Computed values

Calculations on the reaction NH3(g) → NH2* + H* (dissociative adsorption; NH2 goes to the In atom and H to the P atom) at the two atoms of one dimer (bare In and bare P) on clean InP(001)-2×4 with mixed dimers (2.77 nm² cell) with RPBE//r2SCAN+rVV10 (remark: not checked against measurements) yield a reactant adsorption energy (negative if bound) of -0.40 eV and a reaction energy ΔE (separated reactants → product) of 0.21 eV. With HSE06-D3(BJ)//r2SCAN+rVV10 with a CCSD(T) cluster correction, we obtain for the etch step (*O)3Si(NH2) + HF(g) + HF(g) → (*O)3SiF + HF(g) + NH3(g) (HF replacing NH2, with a second HF as the proton's relay) on α-cristobalite SiO2(101) with 4.9 NH2 per nm² (1.63 nm² cell) (remark: r2SCAN+rVV10 missed its lab check on barriers; the surface is metastable, as it has a lower form) an Ea (from the adsorbed state) of 0.58 eV, a ΔE‡ measured from the separated reactants of -0.70 eV, an energy barrier for the back reaction from the adsorbed product complex of 0.75 eV and an overall barrier height (greatest energy of any state above any preceding one, desorption steps included) of 0.77 eV. With PBEsol, we obtain for the band of the Si-O stretch of OH bonded to Si (3 modes per cell) at the reacting site before the step O-H* + HfCl4 → O-HfCl3* + HCl on (2×1)-reconstructed Si(100) surface with each dimer capped by one OH and one H and all OH on the same side of the row (1.2 nm² cell) (remark: not checked against measurements; rough, from few k-points) an in-plane IR intensity per cell (x + y) of 250 km/mol. With DD-r2SCAN, we obtain for Hᵢ in wurtzite BeO (net spin 1 μB at charge 0 and 0 μB at charge -1) (remark: one charge is never the lowest (negative U); such values missed their lab check) a vertical emission energy for radiative capture of an electron by the defect in charge state 0 of 3.01 eV, a Franck-Condon photoionization energy for electron release from charge -1 of 8.40 eV, a vertical transition energy for radiative hole capture, initial charge state -1 of 3.32 eV and a vertical valence-band-to-defect transition energy, initial charge 0 of 8.70 eV. Calculations on vanadium on the silicon site in sinoite (Si₂N₂O) (charge -2, spin 3/2, about C1 symmetry, nucleus: Si with 1 O at 1.64 Å and 3 N at 1.65 to 1.76 Å, 3.28 Å from the atom with the most spin) with HSE06 (remark: the isotropic part lacks core polarization) yield a ²⁹Si principal hyperfine coupling constant (smallest in magnitude) of -13.7 MHz, an intermediate-magnitude principal value of the ²⁹Si hyperfine tensor of -14.2 MHz and a ²⁹Si A-tensor eigenvalue of greatest magnitude of -16.0 MHz. With rev-vdW-DF2, we obtain for COOH* on Ru(0001) bearing 1.3 pre-adsorbed 1,3-cyclohexadiene (chd) molecules per nm² (1.59 nm² cell, chd: 1,3-cyclohexadiene) (remark: the search may have missed a lower arrangement of the layer) a shortest O–Ru bond length between adsorbate and surface of 2.17 angstrom, a shortest C–Ru bond length between adsorbate and surface of 2.03 angstrom, a longest O-C bond length in the adsorbate of 1.35 angstrom and an O-H bond length of the adsorbed species of 0.98 angstrom. Calculations on single-layer AlGaSeTe₂ with the α-In₂Se₃ structure, layer sequence Te–Al–Se–Ga–Te from the bottom (the polar form is the one with its fourfold metal below, in the reversed form with its fourfold metal above, on the polar form's lattice) with LDA (remark: not checked against measurements; the polar form is unstable) yield an energy of the valence band top measured from the vacuum level above of -4.392 eV and a CBM vs. vacuum (top surface) of -3.748 eV. Calculations on H₂_ads + Cl_ads -> HCl_ads + H_ads on RuAl(110) (mixed Al/Ru-terminated) with RPBE//rev-vdW-DF2 (remark: not checked against measurements) yield a reaction energy for separately adsorbed reactants and products of 0.97 eV.